Computed values

| crystal | case | method | remark | E − E_ref (ref.: bulk monoclinic P21/c with isolated H2O at 0 K) [meV per cation] | ΔE_bulk of the parent phase relative to the m-phase (P21/c) [meV per cation] |
|---|---|---|---|---|---|
| free-standing (100) slab of polar orthorhombic (Pca21) ZrO2 with 2 cation layers | polar axis c, with 2 H2O taken up on each face per 26 Å² cell | PBEsol on r2SCAN+rVV10 geometries | not checked against measurements | -102.8 | 52.3 |
| vacuum-separated Hf0.5Zr0.5O2 (001) slab containing 8 cation layers and constructed from the monoclinic structure (space group P21/c) | Hf and Zr in alternate planes, with 2 H2O taken up on each face per 27 Å² cell | one-shot HSE06 on r2SCAN+rVV10 orbitals and geometries | not checked against measurements | 6.1 | 0.1 |